{"formula": "tetragonal Zr4NiBi2(101) surface", "sg": "I4/mcm, tetragonal", "case": "6.9 Å thick layer", "xc": "DFT (PBEsol)", "surface energy [J m⁻²]": 1.56}
{"formula": "tetragonal AgBiF4(100) surface", "sg": "I41md, tetragonal", "case": "11.5 Å thick layer", "xc": "PET-MAD-S 1.6 (machine-learned potential)", "surface energy [J m⁻²]": 0.28}
{"formula": "rhombohedral NiAgCu4Al2(11-20) surface", "sg": "R3m, rhombohedral", "case": "4.1 Å thick layer", "xc": "HSE06 hybrid DFT", "remark": "doubtful: it includes the strain energy of another functional's geometry", "surface energy [J m⁻²]": 1.26}
{"formula": "Pt10GeSi4", "sg": "C2/m", "case": "(100) surface, 10.2 Å film", "xc": "DFT (PBEsol)", "surface energy [J m⁻²]": 1.69}